Simulation summary

We ran r2SCAN with HSE06 band edges on a C-site vacancy in Cs2PtC2 (#164) (optimal growth conditions for forming the defect) and found that its energy of formation for net charge +2 with the electron chemical potential at the VBM is 1.74 eV, its energy of formation for net charge +1 with the electron chemical potential at the VBM is 1.92 eV, its energy of formation for net charge 0 with the electron chemical potential at the VBM is 2.73 eV, its energy of formation for net charge -1 with the electron chemical potential at the VBM is 4.58 eV and its energy of formation for net charge -2 with the electron chemical potential at the VBM is 6.86 eV.
When Li on Zn's site in Zn2SeS (P3m1) (site 1a at 0 0 0, in the growth that favours it most) is calculated with r2SCAN with HSE06 band edges, the energy of formation for net charge +1 with the electron chemical potential at the VBM is 1.65 eV, the energy of formation for net charge 0 with the electron chemical potential at the VBM is 0.90 eV and the energy of formation for net charge -1 with the electron chemical potential at the VBM is 1.02 eV.
When a native O interstitial in Li2GeO3 (#36) (optimal growth conditions for forming the defect) is calculated with r2SCAN with HSE06 band edges, the energy of formation for net charge +2 with the electron chemical potential at the VBM is 1.55 eV, the energy of formation for net charge +1 with the electron chemical potential at the VBM is 1.91 eV, the energy of formation for net charge 0 with the electron chemical potential at the VBM is 3.10 eV, the energy of formation for net charge -1 with the electron chemical potential at the VBM is 6.34 eV and the energy of formation for net charge -2 with the electron chemical potential at the VBM is 9.91 eV.
When O-site F in bixbyite In2O3 (optimal growth conditions for forming the defect) is calculated with r2SCAN with HSE06 band edges (remark: Its formation energy is below zero at every Fermi level, so either the crystal takes up this defect in bulk, or a competing phase that would limit it isn't listed), the energy of formation for net charge +1 with the electron chemical potential at the VBM is -2.84 eV and the energy of formation for net charge 0 with the electron chemical potential at the VBM is -0.27 eV.